Calculated properties

* substrate-free ZrO$_2$ film with a thickness of 8 cation layers, cut parallel to the (101) plane of the polar Pca21 crystal, polar c axis, 2 N substituting 3 O, 1 times on each face per 37 Å² cell, positive and negative faces as set by the polarization at the cut: r2SCAN+rVV10 (remark: not checked against measurements; the film left that phase as it relaxed, and what it became depends on the search; the bare film is only metastable) formation energy from the clean slab per 2 N substituted for 3 O (NH$_3$ consumed, H$_2$O released, negative if exothermic) 4.083 eV
* Ir(111) (clean surface), N atom (bonded to C and W) of intact adsorbed W(NtBu)2(NMe2)2, areal coverage of 0.63 per square nanometer: r2SCAN+rVV10 d(N–C) 1.44 angstrom, d(N–W) 1.77 angstrom, Δz above the uppermost heavy atom of the adsorbate-free surface 4.0 angstrom